DFT results

- amorphous SiO2 surface with an OH density of 4.1 nm⁻², bis(cyclopentadienyl)dihydridomolybdenum adsorbed on a full inhibitor layer of (dimethylamino)trimethylsilane (bound by SiMe3(NMe2) + H* → SiC3H9* + C2H7N; 2.8 per nm²), 1.45 nm² surface unit cell: r2SCAN+rVV10 (remark: not checked against measurements; one patch of a glass that a learned potential made; the slab has a lower form) molecular adsorption energy (negative if bound) -0.59 eV